* amorphous SiO2 with 4.1 OH per nm², C atom (in C4H11OSi; bonded to 2 H, O and C) of the adsorbed product of the step O-H* + SiMe3(OEt) → O-SiMe2(OEt)* + CH4, coverage 0.69 per nm²: r2SCAN ΔSCF on r2SCAN+rVV10 geometries (remark: its lab check passed, but had no case like this; one small patch, and a learned potential made the glass; the surface is metastable, as it has a lower form; the product may have lower forms) core-level C 1s binding energy (from the vacuum level of the adsorbate-free surface, calibrated to one measured line) 292.06 eV